Simulation summary

* PtZnSi (space group #216): r2SCAN, for the best-conducting or the mean polarisation lowest plasmon energy (best-conducting or mean polarization) 17.07 eV
* BaZrSe2 (space group #123): r2SCAN, for the best-conducting or the mean polarisation lowest plasmon energy (best-conducting or mean polarization) 0.74 eV
* LiZn2 (space group #227): r2SCAN, for the best-conducting or the mean polarisation lowest plasmon energy (best-conducting or mean polarization) 11.82 eV
* Zr2Rh (space group I4/mmm): r2SCAN+rVV10, for the best-conducting or the mean polarisation lowest plasmon energy (best-conducting or mean polarization) 11.96 eV
* Li6NiZn2Si3 (space group Cc): r2SCAN, for the best-conducting or the mean polarisation lowest plasmon energy (best-conducting or mean polarization) 1.76 eV
* ZrNbI4 (space group #8), wavelength: 633, thickness: 10: PBE+D3, for the best-conducting or the mean polarisation lowest plasmon energy (best-conducting or mean polarization) 0.69 eV, photon energy for an interband contribution of 1 to the imaginary permittivity (light polarized along the best-conducting direction or polarization-averaged) 0.84 eV
* Ti2O3F (space group #123), wavelength: 633, thickness: 10: PBEsol, for the best-conducting or the mean polarisation lowest plasmon energy (best-conducting or mean polarization) 2.04 eV
* SrMg3Pd (space group P4/mbm): r2SCAN, for the best-conducting or the mean polarisation lowest plasmon energy (best-conducting or mean polarization) 8.76 eV
* Ga6PbSi4 (space group #167): r2SCAN, for the best-conducting or the mean polarisation lowest plasmon energy (best-conducting or mean polarization) 15.03 eV
* PtAu3Al8 (space group #221): r2SCAN, for the best-conducting or the mean polarisation lowest plasmon energy (best-conducting or mean polarization) 2.53 eV
* Li2ZnAl (space group F-43m): r2SCAN+rVV10, for the best-conducting or the mean polarisation lowest plasmon energy (best-conducting or mean polarization) 2.08 eV
* Ba3Mg2Au2Te2 (space group R-3m), wavelength: 450, thickness: 10: r2SCAN+rVV10, for the best-conducting or the mean polarisation lowest plasmon energy (best-conducting or mean polarization) 1.82 eV, photon energy for an interband contribution of 1 to the imaginary permittivity (light polarized along the best-conducting direction or polarization-averaged) 0.38 eV
* KTlC4 (space group #71): r2SCAN+rVV10, for the best-conducting or the mean polarisation lowest plasmon energy (best-conducting or mean polarization) 3.20 eV
* Pb2SbTe (space group #129): r2SCAN, for the best-conducting or the mean polarisation lowest plasmon energy (best-conducting or mean polarization) 5.79 eV
* B20 AuBe: r2SCAN, for the best-conducting or the mean polarisation (remark: above a zero of ε1 at 0.79 eV that is too damped to count) lowest plasmon energy (best-conducting or mean polarization) 15.60 eV
* HgTaS2 (space group #39), wavelength: 1100, thickness: 10: r2SCAN, for the best-conducting or the mean polarisation lowest plasmon energy (best-conducting or mean polarization) 2.08 eV
* LiCaTl (space group P-6m2): r2SCAN, for the best-conducting or the mean polarisation lowest plasmon energy (best-conducting or mean polarization) 4.57 eV
* Fe2VSi (space group Fm-3m): r2SCAN, for the best-conducting or the mean polarisation (remark: above a zero of ε1 at 0.70 eV that is too damped to count) lowest plasmon energy (best-conducting or mean polarization) 21.76 eV
* PtInAl (space group #166): r2SCAN, for the best-conducting or the mean polarisation (remark: above a zero of ε1 at 2.76 eV that is too damped to count) lowest plasmon energy (best-conducting or mean polarization) 14.67 eV
* K2SbTe3 (space group P4/nmm): r2SCAN+rVV10, for the best-conducting or the mean polarisation lowest plasmon energy (best-conducting or mean polarization) 4.34 eV
* ZnAl (space group #123): r2SCAN, for the best-conducting or the mean polarisation lowest plasmon energy (best-conducting or mean polarization) 14.54 eV
* SrPtB (space group #187), wavelength: 532, thickness: 10: PBEsol, for the best-conducting or the mean polarisation lowest plasmon energy (best-conducting or mean polarization) 7.86 eV
* BaSb3 (space group #12): r2SCAN+rVV10, for the best-conducting or the mean polarisation (remark: above a zero of ε1 at 0.47 eV that is too damped to count) lowest plasmon energy (best-conducting or mean polarization) 12.28 eV
* LiYSe (space group #166): r2SCAN, for the best-conducting or the mean polarisation lowest plasmon energy (best-conducting or mean polarization) 0.53 eV